Calculated properties

rutile TiO₂ (P4₂/mnm, No. 136) was studied in PBE+D3(BJ)-ATM (remark: without LO-TO splitting), where its top zone-centre optical mode equals 790 cm⁻¹. When TiO2 (P42/mnm) is measured, the highest zone-centre phonon is 826 cm⁻¹ (rutile, single crystal, B2g mode).
orthorhombic Ga₄N₃P (Amm2, No. 38) was studied in GFN1-xTB (tight binding) (remark: without LO-TO splitting), where its top zone-centre optical mode equals 437 cm⁻¹.
Within SevenNet-l3i5 (machine-learned potential), tetragonal Pb₂NbSnO₆ (P4/mmm, No. 123) (remark: without LO-TO splitting) is found to have a top zone-centre optical mode of 599 cm⁻¹.
Within MACE-MPA-0+D3(BJ) (machine-learned potential), CdI2-type SnSe₂ (strained +1.5% in shear between [11̄00] and [112̄0]) (remark: without LO-TO splitting) is found to have a top zone-centre optical mode of 213 cm⁻¹.